Calculated properties

With r2SCAN meta-GGA, we obtain for C2GeSi7 (Imm2) an E_f of 0.3 eV per atom.
Calculations on CrO6Pb2Sb (C2/m, #12) with r2SCAN meta-GGA yield an E_f of -1.6 eV per atom.